An O atom (bonded to 4 Zn; 2.80 Å from the defect) at an O vacancy holding one H (charge -1; as H on metal; the missing O was bonded to 1 Ga and 3 Zn; nearest metals Zn at 1.7 Å, Ga at 1.9 Å, Zn at 1.9 Å, Zn at 2.0 Å and Zn at 3.5 Å) in amorphous gallium zinc oxide with an atomic Ga:Zn ratio of 1:2 was studied in HSE06 on r²SCAN geometries (remark: such values missed their lab check; a learned potential made the glass; it may ionize in a larger cell; metals trap two of the electrons, and in HSE06 such forms are almost never as stable as charge +1), where its ¹⁷O quadrupolar coupling constant C_Q equals -1.98 MHz.
Within GGA-PBEsol, antipolar orthorhombic (Pbca) HfO2 with Mg on 6.25% of the cation sites and Nb on 12.5% of the cation sites (stress-free, one quasi-random Hf26Nb4Mg2O64 cell) (remark: not checked against measurements) is found to have a pseudocubic lattice parameter, shortest axis of 4.967 Å, an intermediate pseudocubic lattice parameter of 5.030 Å and a length of the longest pseudocubic cell edge of 5.197 Å.
Hf(NEtMe)4 adsorbed on hydroxylated rutile SnO2(110), with 4.7 terminal OH and 4.7 bridging OH per nm² (coverage 0.58 per nm², intact) was studied in r²SCAN+rVV10 (remark: the gap nearly closes, so it's sensitive to the cell and method; at best metastable, as a reacted form is lower in r2SCAN+rVV10), where its net charge of the adsorbed species by Bader partitioning equals 0.47 e, its E_vac(after adsorption) − E_vac(before adsorption) equals -1.06 eV and its adsorbate magnetic moment, Hirshfeld spin analysis, magnitude equals 0.44 Bohr magnetons.
La-doped layered hexagonal Zn₀.₆₇Mg₀.₃₃O with charge-compensating cation vacancies (La on 4.17%, vacancies on 2.08% of cation sites), layers held flat (stress-free, one quasi-random Zn29Mg16La2O48 cell) was studied in r²SCAN+rVV10 (remark: not checked against measurements), where its lattice constant a equals 3.471 Å and its c equals 4.387 Å.